Calculated properties

formula & case & functional & remark & result \\
\hline
bare Ru(0001) & C atom (in C5H7CuO2; bonded to 3 H and C; C-C 1.51 Å) of the adsorbed product of the step Cu(acac)2 → Cu(acac)* + acac*, coverage 0.99 per nm² & r2SCAN+rVV10 & the product may have lower forms & shortest C–H bond length 1.09 Å; largest bonded C–H distance 1.13 Å; height h above the top non-H atom of the adsorbate-free slab 2.6 Å \\
hydroxylated monoclinic ZrO2(-111), with 4.5 bridging OH per nm² & C atom (in C9H24HfN3; bonded to 3 H and N; one of 3 alike) of the adsorbed product of the step O-H* + Hf(NEtMe)4 → O-Hf(NEtMe)3* + HNEtMe, coverage 0.75 per nm² & r2SCAN+rVV10 & the product may have lower forms & shortest C–H bond length 1.09 Å; largest bonded C–H distance 1.10 Å; C-N bond distance 1.45 Å; height h above the top non-H atom of the adsorbate-free slab 4.3 Å \\
pristine molybdenum (110) substrate & C atom (in C2H5; bonded to 3 H and C, and to Mo of the surface) of reacted AlEt3 (split into C4H10Al (on Mo) and C2H5 (on Mo)), coverage = 0.89/nm2 & r2SCAN+rVV10 & other products may be lower & shortest C–H bond length 1.09 Å; largest bonded C–H distance 1.15 Å; C-C bond distance 1.52 Å; C–Mo bond length to the surface 2.50 Å; height h above the top non-H atom of the adsorbate-free slab 2.6 Å \\
dehydrated amorphous SiO$_2$ surface exposing strained silicon atoms and bearing 1.4 free OH groups per square nanometer & C atom (bonded to 3 H and C; C-C 1.47 Å) of intact adsorbed acetone, coverage = 0.69/nm2 & r2SCAN+rVV10 & one small patch, and a learned potential made the glass; the surface is metastable, as it has a lower form; at best metastable, as a reacted form is lower & shortest C–H bond length 1.09 Å; largest bonded C–H distance 1.10 Å; height h above the top non-H atom of the adsorbate-free slab 0.5 Å \\
pristine tungsten (110) substrate & C atom (in C4H10AlO; bonded to 3 H and C; one of 2 alike) of reacted AlMe2(OiPr) (split into C4H10AlO (on W) and CH3 (on W)), coverage = 0.88/nm2 & r2SCAN+rVV10 & other products may be lower & shortest C–H bond length 1.09 Å; largest bonded C–H distance 1.10 Å; C-C bond distance 1.51 Å; height h above the top non-H atom of the adsorbate-free slab 3.6 Å \\
surface-hydroxylated m-HfO$_2$($\bar{1}$11) (2.3 OH_t and 2.3 OH_br per nm²) & C atom (in C13H17Hf; bonded to 3 H and Hf) of the adsorbed product of the step O-H* + Hf(MeCp)2Me(OMe) → O-Hf(MeCp)2Me* + MeOH, coverage = 0.76/nm2 & r2SCAN+rVV10 & the product may have lower forms & shortest C–H bond length 1.09 Å; largest bonded C–H distance 1.10 Å; C-Hf bond distance 2.27 Å; height h above the top non-H atom of the adsorbate-free slab 1.2 Å \\
bare, unpassivated (110) RuAl & C atom (bonded to 3 H and Pt, and to 2 Ru of the surface) of intact adsorbed Pt(MeCp)Me3, coverage = 1.00/nm2 & r2SCAN+rVV10 & partly dissociated, with a bond stretched by over 18%; at best metastable, as a reacted form is lower & shortest C–H bond length 1.10 Å; largest bonded C–H distance 1.19 Å; C-Pt bond distance 2.11 Å; distance from C to the nearest surface Ru atom 2.33 Å; largest C(adsorbate)–Ru(surface) bond distance 2.54 Å; height h above the top non-H atom of the adsorbate-free slab 2.2 Å \\
pristine C54 TiSi$_2$(001) & C atom (in CH3; bonded to 3 H, and to Si of the surface) of reacted InMe3 (split into C2H6In (on Si and Ti) and CH3 (on Si)), coverage = 0.64/nm2 & r2SCAN+rVV10 & the thin slab distorts; the surface is metastable, as it has a lower form; other products may be lower & shortest C–H bond length 1.09 Å; largest bonded C–H distance 1.11 Å; C–Si bond length to the surface 1.94 Å; height h above the top non-H atom of the adsorbate-free slab 2.0 Å \\
amorphous Si$_3$N$_4$ slab terminated by NH$_2$ (4.3 nm⁻²) and NH (4.3 nm⁻²) & C atom (bonded to 3 H and Al; one of 3 alike) of intact adsorbed AlMe3, coverage = 0.86/nm2 & r2SCAN+rVV10 & one small patch, and a learned potential made the glass; the surface is metastable, as it has a lower form & shortest C–H bond length 1.09 Å; largest bonded C–H distance 1.10 Å; C-Al bond distance 1.98 Å; height h above the top non-H atom of the adsorbate-free slab 0.0 Å \\
hydroxyl-covered (0001) face of alpha-Al$_2$O$_3$ bearing 15.3 bridged OH groups per square nanometre & C atom (in C6H17HfN2O; bonded to 2 H, N and C; one of 2 alike) of the adsorbed product of the step O-Hf(NEtMe)3* + H2O → O-Hf(NEtMe)2(OH)* + HNEtMe (earlier: Hf(NEtMe)4 binds at O-H and loses NEtMe as HNEtMe), coverage = 0.73/nm2 & r2SCAN+rVV10 & the product may have lower forms & shortest C–H bond length 1.09 Å; largest bonded C–H distance 1.10 Å; C-N bond distance 1.46 Å; C-C bond distance 1.53 Å; height h above the top non-H atom of the adsorbate-free slab 3.7 Å \\
OH-terminated amorphous InGaZnO$_4$ (6.9 OH nm⁻²) & C atom (in C4H10Al; bonded to 3 H and C; C-C 1.54 Å) of reacted AlEt3 (split into C4H10Al (on O) and C2H5 (on Ga)), coverage = 0.86/nm2 & r2SCAN+rVV10 & one small patch, and a learned potential made the glass; the surface is metastable, as it has a lower form; other products may be lower & shortest C–H bond length 1.09 Å; largest bonded C–H distance 1.10 Å; height h above the top non-H atom of the adsorbate-free slab 0.4 Å \\
bare, unpassivated (10$\bar{1}$0) AlN & C atom (in C2H6Al; bonded to 3 H and Al, and to Al of the surface) of reacted AlMe3 (split into C2H6Al (on Al and N) and CH3 (on Al)), coverage = 1.08/nm2 & r2SCAN+rVV10 & other products may be lower & shortest C–H bond length 1.09 Å; largest bonded C–H distance 1.11 Å; C-Al bond distance 2.18 Å; C–Al bond length to the surface 2.11 Å; height h above the top non-H atom of the adsorbate-free slab 2.1 Å \\
pristine rhodium (111) substrate & C atom (in C2H5; bonded to 2 H and C, and to Rh of the surface) of the adsorbed product of the step ZnEt2 → ZnEt* + Et*, coverage = 1.01/nm2 & r2SCAN+rVV10 & the product may have lower forms & shortest C–H bond length 1.09 Å; largest bonded C–H distance 1.10 Å; C-C bond distance 1.51 Å; C–Rh bond length to the surface 2.08 Å; height h above the top non-H atom of the adsorbate-free slab 2.2 Å \\
bare, unpassivated (110) NiAl & C atom (bonded to 3 H and Al, and to Al of the surface) of intact adsorbed AlMe3, coverage = 1.08/nm2 & r2SCAN+rVV10 & - & shortest C–H bond length 1.09 Å; largest bonded C–H distance 1.10 Å; C-Al bond distance 2.19 Å; C–Al bond length to the surface 2.18 Å; height h above the top non-H atom of the adsorbate-free slab 2.5 Å \\
(OH + H)/Si(100)-(2×1) (one pair per dimer, all OH on one side of the row) & C atom (bonded to 3 H and N; one of 10 alike) of intact adsorbed Ta(NMe2)5, coverage = 0.85/nm2 & r2SCAN+rVV10 & - & shortest C–H bond length 1.09 Å; largest bonded C–H distance 1.10 Å; C-N bond distance 1.45 Å; height h above the top non-H atom of the adsorbate-free slab 3.3 Å \\
gaseous bis(1-dimethylamino-2-methyl-2-propoxo)tin (Sn(dmamp)2) & C atom (bonded to 2 H, N and C; one of 2 alike), isolated molecule & r2SCAN+rVV10 & - & shortest C–H bond length 1.09 Å; largest bonded C–H distance 1.10 Å; C-N bond distance 1.47 Å; C-C bond distance 1.55 Å \\